the (100) HfNi₂Si₂ surface (No. 139) (5.6 Å film) was studied in WC, where its E_vac − E_F equals 4.48 eV.